hcp Li in P63/mmc by PBEsol (remark: doubtful: the k-mesh, or the interpolation on it, may be too coarse) → linear thermal expansion coefficient perpendicular to the c axis at 300 K 28.37 ppm/K, CTE ∥ c at 300 K 49.43 ppm/K; vs expt.: Li (Im-3m): linear thermal expansion coefficient 45 10⁻⁶/K (298 K); Li (bcc, Im-3m): linear thermal expansion coefficient 45 10⁻⁶/K (295 K)